Calculated properties

tetragonal (P42/nmc) Hf0.5Zr0.5O2 co-doped with 12.5 at.% Al and 6.25 at.% Mo (cation basis), σ = 0, single SQS configuration, Hf13Zr13Al4Mo2O64 by DFT-HSE06 (remark: not checked against measurements; the tetragonal cell is distorted, and is tetragonal only on average) => minimum pseudocubic lattice parameter 5.025 Å, intermediate pseudocubic lattice parameter 5.045 Å, long-axis lattice parameter of the pseudocubic cell 5.234 Å
P-doped layered hexagonal Al0.67Sc0.33N, held flat, with P on 2.08% of anion sites, σ = 0, single SQS configuration, Al32Sc16PN47 by DFT-PBEsol (remark: not checked against measurements) => lattice constant a 3.443 Å, c 4.321 Å
amorphous ZrO2, reaction Zr-O + H2S → Zr-SH + H-O of one molecule with one Zr-O bond, at one 2.18 Å bond picked as typical, with the attacked Zr bonded to 7 O, and the leaving O to 3 Zr at angles of 102° and 103° to the bond by r2SCAN+rVV10 (remark: a learned potential made the glass; other bonds change too; the attacked bond doesn't fully break) => zero-point vibrational energy correction to the reaction energy (isolated molecule and bare glass as reactants) 0.19 eV
uncovered (111) face of rhodium, Cr atom (in C4CrO4; bonded to 4 C, and to 3 Rh of the surface) of reacted Cr(CO)6 (split into C4CrO4 (on Rh) and 2 × CO (on Rh)), adsorbed at an areal density of 1.01/nm² by r2SCAN ΔSCF on r2SCAN+rVV10 geometries (remark: its lab check passed, but had no case like this; its calibration, in a metal, may not carry over; other products may be lower; less sure for a transition metal in a compound) => Cr 2p3/2 binding energy (referenced to the Fermi level, calibrated to one measured line) 573.88 eV
aqueous Ge–Ge hydrolysis of the germanium model cluster Ge(GeH3)(OH)2–GeH3, extra explicit H2O: 2, medium: pure water, mechanism: direct with no adduct, not the lowest path found by PBE0-D3(BJ)/SMD//B3LYP-D4 (remark: this method missed its lab check; ωB97M-V's barriers for Ge and SiGe are far above those from measured etch rates) => Gibbs free energy barrier at 25 °C (largest rise from the reactants or any preceding minimum) 144.0 kJ/mol
monoclinic Ga2O3, nearest-neighbor Zn_Ga–Sn_Ga pair, defect charge 0, Ga site with CN = 6, host d(Ga–O) = 1.94–2.07 Å by DFT-r2SCAN (remark: such values missed their lab check) => initial-state O 1s core-level binding energy shift relative to pristine bulk for an atom 3.4 Å from the defect center (3rd highest value among 3 inequivalent site types at that distance) -0.50 eV, initial-state O 1s core-level binding energy shift relative to the pristine crystal for an atom 3.4 Å from the defect center (2nd highest value among 3 inequivalent site types at that distance) -0.39 eV, O 1s EB(defective) − EB(pristine), initial state only, 2-atom average for the highest-valued of 3 kinds of site at 3.4 Å from the defect centre 0.42 eV
GaN (0001) face bearing NH3 on one in four first-layer Ga atoms and NH2 on all the others, etch step *Ga + *NH2 + HCl(g) + H2O(g) → *Ga-Cl + H2O(g) + NH3(g) (HCl turning NH2 into NH3, with H2O as the proton's relay), 1.05 nm² slab cell by RPBE//r2SCAN+rVV10 (remark: not checked against measurements; the polar slab has an unscreened field; the saddle may be that of another motion) => Ea from an intermediate 0.57 eV, transition state energy with respect to the separated reactants -0.01 eV, transition-state energy relative to the adsorbed products 1.26 eV
Zr diffusion along the coincidence interface of Mo(001) with TiN(001), 8:9 heterointerface supercell, azimuthal angle 45°, misfit strain of -0.7% and -0.7% accommodated in TiN by DFT-PBEsol (remark: the same calculation in r2SCAN missed its lab check; an idealized interface) => activation energy for diffusion along [010] (including any defect formation energy) 3.27 eV, activation energy for diffusion along [-100] (including any defect formation energy) 3.27 eV, minimum activation energy over directions, referenced to bulk diffusion -0.91 eV, Ea,gb(min) − Ea,bulk + ΔE_seg -2.38 eV
BP (F-43m) with O on 3.12% of the P sites (1.3×10²¹ cm⁻³), periodic array of neutral dopants, at the undoped r2SCAN lattice, site symmetry 3m, no spin-orbit coupling by HSE06 on r2SCAN geometries (remark: not checked against measurements; other states lie between the host-like edges) => computed Eg(doped) − Eg(undoped), taken between host-like band edges 0.190 eV, computed energy gap between the highest occupied and lowest unoccupied bands of the doped cell on the k-point mesh 0.950 eV
β-Si3N4, nearest-neighbor C_Si–Al_Si pair, total magnetization (μB): 1 for q = -2, 0 for q = -3 by DFT-HSE06 (remark: the pair isn't bound at some charges; such values missed their lab check) => E(q = -2, Req of q = -3) − E(q = -2, Req of q = -2) 1.88 eV, dimensionless Huang–Rhys coupling constant S for the defect relaxing in charge state -2 from its charge -3 geometry 37, effective harmonic phonon energy of the q = -2 potential energy curve in the -2/-3 configuration coordinate diagram 47 meV, E(q = -3, Req of q = -2) − E(q = -3, Req of q = -3) 1.77 eV, dimensionless Huang–Rhys coupling constant S for the defect relaxing in charge state -3 from its charge -2 geometry 21, effective harmonic phonon energy of the q = -3 potential energy curve in the -2/-3 configuration coordinate diagram 81 meV
the aqueous cleavage of the Si-C bond of Si(OH)3-CH3 (a cluster model of a low-k organosilicate) by HF, 6 further explicit waters, etchant at 1 mol/L, associative path by ωB97M-V/SMD//B3LYP-D4 (remark: this method missed its lab check) => ΔE_elec of the reactant complex vs. separated reactants -55.0 kJ/mol, electronic energy change from the isolated reactants to the first TS (silicon–fluorine bond formation and hydrogen transfer) 5.0 kJ/mol, electronic energy of the adduct intermediate relative to the separated reactants -46.8 kJ/mol, electronic energy of TS2 (Si–C bond cleavage and 3 H transfers) relative to separated reactants 100.6 kJ/mol, Eel(product complex) − Eel(separated reactants) -148.9 kJ/mol
amorphous HfO2 with 6.7 OH per nm², reaction O-AlMe2* + H2O → O-AlMe(OH)* + CH4 (co-reactant's ligand exchange; following O-H* + AlMe3 → O-AlMe2* + CH4; the grafted Al is bonded to one O and one OH of the surface), 1.19 nm² cell by r2SCAN+rVV10 (remark: this method missed its lab check on barriers; a higher saddle may lie on the way; one patch of a glass that a learned potential made; the barrier may be largely the molecule's release from another site) => activation barrier from the adsorbed state 0.91 eV, ETS relative to separated reactants 0.09 eV, energetic span of the reaction path, desorption included (largest rise from any state to a later one) 0.91 eV